Computed values

| Formula | Space group | Case | Theory | Remark | Result |
|---|---|---|---|---|---|
| InGa2Al2N5 | I4mm, tetragonal | (110) facet, film 6.4 angstroms in thickness | HSE06 | - | theoretical band gap Eg 1.34 eV |
| Bi2Te2Se | P2_1/m, monoclinic | (010) facet, film 4.3 angstroms in thickness | LDA | - | EA 4.83 eV |
| YAgS2 | C2, monoclinic | (100) facet, film 6.6 angstroms in thickness | LDA | - | EA 3.67 eV |
| magnesium telluride (MgTe) | F-43m, cubic | gold incorporated on the magnesium sublattice (Au_Mg), 1 out of 27 | r²SCAN+D3(BJ) | - | net spin magnetisation per cell 1 μB; maximum site-projected spin moment 0.184 μB |
| Ni3Cu7 | C2/m, monoclinic | (110) facet, film 10.2 angstroms in thickness | BEEF-vdW | - | DOS near EF (about ±0.2 eV) 0.682 states/eV per atom |
| indium sulfide (In2S3) | Imm2, orthorhombic | (110) facet, film 11.2 angstroms in thickness | MGGAC | - | ionization potential 7.14 eV |
| BaMgLaBiO5 | Imm2 | - | HSE06 | doubtful: the cell and its end members may not have kept one structure | energy of mixing ΔE_mix (reference states: BaMgLa2O5 and BaMgBi2O5, both in space group Immm) -8.763 meV atom⁻¹ |
| ZrTiI4 | - | sheet | PBEsol | doubtful: the cells may be in different spin or electronic states, so their differences needn't come from the stated change | theoretical widest band gap in the vicinity of the Fermi level 0.292 eV |